First-principles data

| compound | space group | method | sizes of spin moments (with spin-orbit coupling, Cr) [μB] |
|---|---|---|---|
| ScCrPt6 | P4/mmm | r2SCAN | 3.24 |